First-principles data

BaLaRu2Ge2 in P4mm, #99 was studied in MS-B86bl, where its density of states N(E) averaged over approximately EF ± 0.4 eV equals 0.628 states/eV per atom.

Within DFT-PBEsol, a (001) film of Ca4LaSe5 (about 15 Å thick ({100} on the underlying cubic axes), with Mg for the outermost Ca) is found to have a work function φ of 3.82 eV.

Fr2Ag4Cu2Te3S in Cm, #8 was studied in PET-MAD-S 1.6 (machine-learned potential) (remark: doubtful: it relaxed to a cell whose proportions differ from the given one's by over 8%), where its E_form equals -0.38 eV per atom.

CaLa3Se4 in Cmmm, #65 was studied in DFT-PBEsol, where its density of states N(E) averaged over approximately EF ± 0.4 eV equals 0.515 states/eV per atom.

A Ta-for-Zn substitution (Ta_Zn) in zinc tin antimonide in I-42d, #122 (1 of 8 replaced) was studied in r2SCAN+rVV10 (remark: doubtful: it includes the strain energy of another functional's geometry), where its ΔE_sub equals 2.74 eV.

Within DFT-r2SCAN, the (110) surface of Pt3Ni2Au in P4/mmm (3.9 Å film) is found to have a work function φ of 5.44 eV.

In3Bi3Te5Se in Cm, #8 was studied in DFT-HSE06, where its theoretical band gap equals 0.53 eV.

Within DFT-PBEsol, P substituting for Te in GaBiTe2 in R-3m (1 in 14) (remark: doubtful) is found to have a ΔE_sub of 0.44 eV.

The (100) surface plane of MnAg3Se4 in I-42m, #121 (film 5.8 angstroms in thickness) was studied in r2SCAN+rVV10, where its density of states N(E) averaged over approximately EF ± 0.2 eV equals 0.365 states/eV per atom, its near-EF spin polarization equals 90.98 % and its largest local magnetic moment (spin contribution) equals 3.159 μ_B.

Ni3Cu2Al5 in Cmmm, #65 was studied in SG4, where its theoretical band gap equals 0.00 eV.

Within DFT-PBEsol, the (11-20) surface of Co3PtPd in R3m (6.6 Å film) is found to have a work function φ of 4.75 eV.

Li2BeSiTe4 in I-4 was studied in DFT (LDA), where its theoretical largest Eg near the Fermi energy equals 1.505 eV and its theoretical E_LUMO − E_HOMO equals 1.505 eV.

Within HSE12s, the (100) surface plane of BaPtGa in P4/nmm, #129 (film 11.6 angstroms in thickness) is found to have a density of states N(E) averaged over approximately EF ± 0.2 eV of 0.609 states/eV per atom.

The (010) surface plane of Co4PdNi3 in C2/m, #12 (film 6.3 angstroms in thickness) was studied in PET-OMat-S (machine-learned potential), where its surface energy γ equals 2.20 J/m².

Neutral interstitial H (H_i) in rocksalt yttrium(III) phosphide in Fm-3m, #225 (supercell size: 32 atoms, chemical potential limit: Y-rich) was studied in DFT-PBEsol, where its defect formation enthalpy ΔHf equals 0.41 eV.

Within DFT-r2SCAN, Zn substituting for Si in TaNiSi in R-3m (1 in 8) is found to have a lattice parameter a of 3.892 Å, a c lattice constant of 20.77 Å, a mean distance between the dopant and its 4 nearest neighbours of 2.455 Å and a volume change per atom of 0.860 %.

WPd4 in R-3m was studied in DFT-HSE06, where its density of states N(E) averaged over approximately EF ± 0.2 eV equals 0.775 states/eV per atom.

Ca2AuCuP2 in P-6m2, #187 was studied in DFT-r2SCAN (remark: doubtful: the average over energy may be far from the value at the Fermi level itself, and can even change the other way), where its density of states N(E) averaged over approximately EF ± 0.4 eV equals 0.225 states/eV per atom.

A two-dimensional crystal of uranium difluoride dioxide in R-3m, #166 (1-layer) was studied in HISS+SOC, where its theoretical lowest direct band-gap energy E_dir equals 6.046 eV.

YSc5S6 in C2/m, #12 was studied in DFT-HSE06, where its theoretical band gap equals 0.00 eV.

A neutral Al vacancy (V_Al) in In3AlP4 in I-42m, #121 (32 atoms/cell) was studied in DFT-PBEsol (remark: doubtful), where its net spin magnetisation per cell equals 0.170 μ_B and its largest local magnetic moment (spin contribution) equals 0.014 μ_B.

A neutral Mo interstitial in TaMoS2Te2 in Pm (24-atom cell, from the pure elements) was studied in rVV10 (remark: doubtful: the cells may differ in a second way, such as a distortion that only some of them made, so their differences needn't come from the stated change), where its defect formation enthalpy ΔHf equals 1.57 eV.

Within PBEsol+DMFT, Mn2CoGe in F-43m is found to have a highest long-lived on-site d-electron moment in the paramagnetic (PM) phase of 3.316 μ_B and a largest instantaneous d-electron local moment of 3.521 μ_B.

Within DFT-PBEsol, the (010) surface plane of Cs2Li3Br5 in C2/m, #12 (film 8.7 angstroms in thickness) is found to have a theoretical lowest direct band-gap energy E_dir of 4.303 eV.

A two-dimensional crystal of Ga4S3Te3 in Cm, #8 (1-layer) was studied in r2SCAN+D3(BJ)+SOC, where its density of states N(E) averaged over approximately EF ± 0.2 eV equals 0.149 states/eV per atom.

A neutral N vacancy (V_N) in Mn6ZnGeN2 in P4/mmm, #123 (40 atoms/cell) was studied in HSEsol, where its net spin magnetisation per cell equals 90.47 μ_B and its largest local magnetic moment (spin contribution) equals 3.799 μ_B.

Within DFT-HSE06, Ba2LaTi2O7 in I4/mmm is found to have a density of states N(E) averaged over approximately EF ± 0.4 eV of 0.229 states/eV per atom.

A neutral Ga interstitial in Zr2Cu2Ga3 in P21/m (28-atom cell, from the pure elements) was studied in SOGGA (remark: doubtful: it includes the strain energy of another functional's geometry), where its defect formation enthalpy ΔHf equals 0.62 eV.

Within DD-r2SCANH, β-dibarium titanate is found to have a theoretical largest Eg near the Fermi energy of 7.041 eV and a theoretical E_LUMO − E_HOMO of 7.041 eV.

Within DFT-HSE06, an In-for-Pt substitution (In_Pt) (next to 3 S and 3 Se) in a sheet of VPt3S4Se4 (1 of 9 replaced) (remark: doubtful: it includes the strain energy of another functional's geometry) is found to have a ΔE_sub of 0.65 eV.

Within r2SCAN+rVV10, KAgRuF6 in P312, #149 (remark: doubtful: the cell's symmetry or starting geometry may have kept it from a lower structure) is found to have a largest local magnetic moment (spin contribution) of 1.340 μ_B.

Sr substituting for Ca (site 1 of 2) in Ca4SmB3O10 in Cm (1 in 8) was studied in SevenNet-0 (machine-learned potential), where its ΔE_sub equals 0.34 eV.